Calculated properties

Co5Ni3Pt2 in Amm2, orthorhombic by PBEsol+DMFT -> highest long-lived on-site d-electron moment in the paramagnetic (PM) phase 1.167 Bohr magnetons, highest instantaneous on-site magnetic moment of the d electrons 1.748 Bohr magnetons, quasi-particle mass in units of the bare band mass 2.532
CoGeF4 in C2/c by PBEsol+DMFT -> highest long-lived on-site d-electron moment in the paramagnetic (PM) phase 2.928 Bohr magnetons, highest instantaneous on-site magnetic moment of the d electrons 2.941 Bohr magnetons
Ba2MnS3 in Pnma by PBEsol+DMFT (remark: not the ground state) -> highest long-lived on-site d-electron moment in the paramagnetic (PM) phase 4.720 Bohr magnetons, highest instantaneous on-site magnetic moment of the d electrons 4.750 Bohr magnetons
Fe4Ga3Si in Im-3m by PBEsol+DMFT -> highest long-lived on-site d-electron moment in the paramagnetic (PM) phase 0.579 Bohr magnetons, highest instantaneous on-site magnetic moment of the d electrons 1.796 Bohr magnetons, quasi-particle mass in units of the bare band mass 1.718
ZrCoGa5 in P4/mmm, tetragonal by PBEsol+DMFT -> highest long-lived on-site d-electron moment in the paramagnetic (PM) phase 0.075 Bohr magnetons, highest instantaneous on-site magnetic moment of the d electrons 1.341 Bohr magnetons, quasi-particle mass in units of the bare band mass 1.087
ReFe in C2/m, monoclinic, on the lattice of MnFe by PBEsol+DMFT -> highest long-lived on-site d-electron moment in the paramagnetic (PM) phase 0.157 Bohr magnetons, highest instantaneous on-site magnetic moment of the d electrons 1.685 Bohr magnetons, quasi-particle mass in units of the bare band mass 1.202
Al2VCr2N5 in R3m, rhombohedral by PBEsol+DMFT -> highest long-lived on-site d-electron moment in the paramagnetic (PM) phase 2.824 Bohr magnetons, highest instantaneous on-site magnetic moment of the d electrons 3.039 Bohr magnetons
TiAgGa in P6_3/mmc, hexagonal, +1.5% biaxial strain in the (0001) plane by PBEsol+DMFT -> highest long-lived on-site d-electron moment in the paramagnetic (PM) phase 0.398 Bohr magnetons, highest instantaneous on-site magnetic moment of the d electrons 1.714 Bohr magnetons, quasi-particle mass in units of the bare band mass 1.331
ZrRuIr2 in P4/mmm, tetragonal by PBEsol+DMFT -> highest long-lived on-site d-electron moment in the paramagnetic (PM) phase 0.203 Bohr magnetons, highest instantaneous on-site magnetic moment of the d electrons 1.541 Bohr magnetons, quasi-particle mass in units of the bare band mass 1.104
Ir3Fe3Cu2 in Cmmm, orthorhombic, -3.6% biaxial strain in the (001) plane by PBEsol+DMFT -> highest long-lived on-site d-electron moment in the paramagnetic (PM) phase 2.264 Bohr magnetons, highest instantaneous on-site magnetic moment of the d electrons 2.571 Bohr magnetons
La2Ni17 in R-3m, rhombohedral, on the lattice of La2Fe17 by PBEsol+DMFT -> highest long-lived on-site d-electron moment in the paramagnetic (PM) phase 0.326 Bohr magnetons, highest instantaneous on-site magnetic moment of the d electrons 1.034 Bohr magnetons, quasi-particle mass in units of the bare band mass 2.135
Ti3B2O in C2/m by PBEsol+DMFT -> highest long-lived on-site d-electron moment in the paramagnetic (PM) phase 0.061 Bohr magnetons, highest instantaneous on-site magnetic moment of the d electrons 1.513 Bohr magnetons, quasi-particle mass in units of the bare band mass 1.091